DFT results

Task: estimate the WC result for monoclinic Ca4SnGeTe6 (space group C2/m) (remark: doubtful: it includes the strain energy of another functional's geometry).
Answer: Ca2SnTe3–Ca2GeTe3 mixing energy (Immm endmembers as reference) 0.345 meV/atom